Simulation summary

jadarite (NaLiHSiB3O8) by r2SCAN+D3 → E_f -2.54 eV atom⁻¹
NaAsS2 in P21/c by BEEF-vdW → unit-cell parameter a 5.924 Å, lattice parameter b 11.771 Å, cell parameter along the c axis 5.711 Å, angle between the a and c axes 88.25 deg